SevenNet-l3i5 (machine-learned potential) run on CaPuO4 (R-3m), (11-20) surface, 3.8 Å film finished: γ_surf = 0.53 J/m^2
SOGGA11 run on SrZnCdGa₂ (C2) finished: density of states N(E) averaged over approximately EF ± 0.4 eV = 0.344 states/eV per atom
PBEsol run on SrMgAu₂Zn₂(112̄0) (P3̄m1), 4.5 Å thick film finished: work function φ = 3.81 eV
HSE06 run on CoPtCuAl₅(110) (P4mm), 6.0 Å thick film finished: magnetization M = 0.16 μB/atom
r2SCAN run on Bi₂Ge₂O₇(110) (C2/m), 17.0 Å thick film finished: EA = 3.72 eV
PBEsol run on FeW₃ (Fm3̄m) finished: cell length a = 6.157 angstrom, crystal density = 17.29 g/cm³, average distance from each atom to its closest neighbor = 2.666 angstrom, smallest interatomic separation = 2.666 angstrom
PBEsol run on Rb₂SnZn₂Te₄ (C2/m) finished: formation energy from the elements = -0.61 eV per atom
r2SCAN run on SrGaP (Pnma), (001) surface, 8.7 Å film finished: γ_surf = 0.70 J/m^2
PET-OMat-S (machine-learned potential) run on ScTlGeCl₆(112̄0) (P312), 6.7 Å thick film finished: γ_surf = 0.09 J/m^2
LDA run on calcite-type FeBO3 (R-3c), neutral O interstitial, 40-atom cell finished: M_tot per cell = 0.000 μ_B, maximum site-projected spin moment = 3.474 μ_B
r2SCAN+rVV10 run on Ta₃W₃B₄ (Cm), Cl incorporated on the B sublattice (Cl_B) (site 1 of 3), substituted fraction x = 1/12 finished: substitutional energy = 5.59 eV
PBEsol run on ordered Ta₁.₅Nb₀.₅MnRu₃ (I4mm) finished: magnetization M = 0.73 μB/atom
TM run on Ta₄Mo(101̄1) (R3̄m), 11.5 Å thick film finished: computed band gap = 0.00 eV
HSE06 run on TaMnCo2 (Fm-3m), (110) surface, 6.2 Å film finished: density of states N(E) averaged over approximately EF ± 0.2 eV = 0.408 states/eV per atom, spin polarization near EF = 46.12 %, maximum site-projected spin moment = 4.183 μ_B
MS-PBEl run on ZnP2 (Pna21) (remark: doubtful: it includes the strain energy of another functional's geometry) finished: formation energy from the elements = -0.23 eV per atom [expt.: ZnP2 (phase not stated): formation enthalpy -101.7 kJ/mol (298 K, relative to white phosphorus)]
HSE12 run on Hf3S5Te (P31m), sheet, 4 layers finished: computed smallest direct gap = 2.272 eV
r2SCAN run on Rh₃NiAl₆ (P3m1), neutral Ni-on-Rh antisite (Ni_Rh) (site 2 of 3), periodic cell with 30 atoms finished: mean outward displacement of first-shell atoms from the defect site = -0.025 angstrom, maximum host-atom displacement = 0.037 angstrom
r2SCAN run on Sr₂Ru₃O₈(110) (C2/m), 5.4 Å thick film finished: average distance from each atom to its closest neighbor = 1.977 angstrom, slab thickness between the outermost nuclei = 3.945 angstrom, smallest interatomic separation = 1.776 angstrom
PBEsol run on Cu7IrAl8O16 (P2/m), far pair (remark: doubtful: the moment doesn't fit the electron count, so bands are partly filled on this k-mesh) finished: M_tot per cell = 1.335 μ_B, maximum site-projected spin moment = 0.379 μ_B
PBEsol run on ZrVPt₆ (P4/mmm), neutral vacancy on the Pt sublattice (v_Pt) (next to 8 Pt and 4 Zr), periodic cell with 32 atoms finished: density of states N(E) averaged over approximately EF ± 0.4 eV = 0.739 states/eV per atom, spin polarization near EF = 60.48 %, maximum site-projected spin moment = 1.339 μ_B
HSE06@PBE run on W2SnS4Se2 (Cm) finished: computed band gap = 0.81 eV
PET-OMat-S (machine-learned potential) run on HfPd₅In₄(110) (P4/mmm), 9.4 Å thick film finished: γ_surf = 0.86 J/m^2
GFN1-xTB (tight binding) run on InAl₂Ga₂BP₆ (Cm) finished: volume per atom = 20.8 Å^3/atom
PET-OMat-S (machine-learned potential) run on Co₄NiCu (P3m1) finished: second-order elastic constant C44 = 66.44 GPa, Voigt-Reuss-Hill Poisson ratio ν_VRH = 0.287